First-principles data

1. an isolated pair of neutral Hf and Hg atoms, lowest electronic state found, classical scattering by the repulsive part of the potential, by centre-of-mass energy: scalar-relativistic CCSD(T) (remark: not checked against measurements) momentum-transfer cross section at 100 eV 5.66 Å², momentum-transfer cross section at 300 eV 3.71 Å²
2. Re–Ir pair (neutral atoms, isolated), CM-frame energies, classical scattering off the repulsive wall of the lowest electronic state found: scalar-relativistic LDA (remark: not checked against measurements) momentum-transfer cross section at 100 eV 5.10 Å², momentum-transfer cross section at 300 eV 3.56 Å², momentum-transfer cross section at 1000 eV 2.18 Å², momentum-transfer cross section at 3000 eV 1.29 Å²
3. an isolated pair of neutral Os and Hg atoms, lowest electronic state found, classical scattering by the repulsive part of the potential, by centre-of-mass energy: scalar-relativistic MP2 (remark: not checked against measurements; less sure, as one determinant describes the pair poorly) momentum-transfer cross section at 100 eV 5.82 Å², momentum-transfer cross section at 300 eV 3.84 Å²
4. Re–Tl pair (neutral atoms, isolated), CM-frame energies, classical scattering off the repulsive wall of the lowest electronic state found: scalar-relativistic r2SCAN (remark: not checked against measurements) momentum-transfer cross section at 100 eV 5.95 Å², momentum-transfer cross section at 300 eV 3.88 Å², momentum-transfer cross section at 1000 eV 2.29 Å², momentum-transfer cross section at 3000 eV 1.34 Å²